[r²SCAN] Mg solute atom at the Σ3 (111) symmetric tilt grain boundary about [1-10] in fcc Rh, solute coverage of one atom per 0.75 nm² (remark: this method missed its lab check): ΔE_seg for the most stable segregation site, bulk Rh substitutional reference (negative = attractive) = -0.10 eV